Computed values

formula & case & functional & remark & energetically favored charge state [e] \\
\hline
an extra In atom in amorphous Si4O5N2 & Fermi level at mid-gap & DD-PBE0 on r2SCAN geometries & not checked against measurements; a learned potential made the glass & 1 \\